Calculated properties

1. MgInGaTe$_4$ (I-4): r²SCAN density 5.00 g/cm³, energy above competing phases 10 meV/atom, cohesive energy 2.90 eV/atom
2. Pb$_2$CdRuO$_6$ (C2/m): r²SCAN largest atomic moment 1.18 μB, magnetisation 0.17 T, size of the spin polarisation at Fermi level 99 %, lead of parallel spins over the best other order 11 meV per magnetic atom
3. lead(II) metasilicate (R3m): HSE06 calculated band gap 5.01 eV
4. TiSnF$_6$ (R-3): r2SCAN+U volume 15.8 Å³/atom